First-principles data

substrate-free film of 6 cation layers cut parallel to (10-10) from a wurtzite-type GaN crystal (P63mc), 1 Sc_Ga in a bare 2×1 cell of 33 Å², dopants in the first subsurface cation layer by r2SCAN+rVV10 (remark: not checked against measurements) -> solution energy (taking up rock-salt ScN and giving off wurtzite GaN) 1.039 eV per Sc, change on doping in the vacuum-level step (face near the dopants minus far face) -0.22 eV